Simulation summary

Q: What does r2SCAN+rVV10 with HSE06 band edges give for a tantalum interstitial in alpha-SnO (remark: an unsure finite-size correction; a lower state may be missing; spin-orbit coupling matters here, and is left out; less sure for a partly filled d or f shell; a charge may not be stable; this method missed its lab check)?
A: The (+/2+) double donor level above the valence band is 0.13 eV, the (+/2+) double donor level below the conduction band is 0.14 eV, the (0/+) donor level above the valence band is 0.22 eV and the (0/+) donor level below the conduction band is 0.05 eV.

Task: estimate the DFT (r2SCAN) result for a substitutional antimony impurity at the nitrogen site in hexagonal GaN (net spin 2 μB at charge +2 and 1 μB at charge +1) (remark: the spin is unsure; this method missed its lab check).
Answer: (+/2+) double donor level above the valence band 0.14 eV and (+/2+) double donor level below the conduction band 2.23 eV